Calculated properties

Pt5Al in P-62m, on the lattice of Pt5In by DFT (r2SCAN) → D(E) averaged from about 0.2 eV below to about 0.2 eV above EF 0.999 states/eV per atom
BaIrNiCu in R3m, rhombohedral, (0001)-plane biaxial strain: -0.8% by mBEEF → average volume per atom 20.5 Å3/atom
Ru3As7P5 in P1, triclinic by mBEEF (remark: doubtful: it includes the strain energy of another functional's geometry) → alloy formation enthalpy from the P-1 parent compounds RuP4 and RuAs4 36.52 meV atom⁻¹
Rb2Li2ZnCdSe4 in C222, orthorhombic, lattice parameters set to Rb2Li2MgZnSe4 values by DFT (PBEsol) → static εr 10.5